Calculated properties

We ran HSE06 on r2SCAN geometries on an O atom (neighbours Zn at 1.87 Å (which has 4 O), Zn at 1.90 Å (3 O), Zn at 1.91 Å (4 O); 2.73 Å from the defect) at an O vacancy (charge +1; the missing O was bonded to 4 Zn; nearest metals Zn at 1.9 Å, Zn at 2.0 Å, Zn at 2.8 Å, Zn at 2.9 Å and Zn at 3.2 Å) in amorphous In-Ga-Zn oxide (In:Ga:Zn = 1:3:6) (remark: not checked against measurements; a learned potential made the glass; this form is never the stable one in HSE06) and found that its isotropic ¹⁷O hyperfine coupling is -52.5 MHz, its principal ¹⁷O hyperfine value (smallest in size) is -39.1 MHz, its principal ¹⁷O hyperfine value (middle in size) is -39.6 MHz and its principal ¹⁷O hyperfine value (largest in size) is -78.8 MHz.